First-principles data

According to PET-OMat-S (machine-learned potential), PtCoNi2Si2 (platinum cobalt nickel silicide) (space group P4mm) has a lowest zone-center optical phonon frequency (negative if imaginary) of 101.4 cm⁻¹.
At the MACE-MPA-0+D3(BJ) (machine-learned potential) level, Sn2AuI7 (space group P-1) shows a volume per atom of 38 Å³ per atom.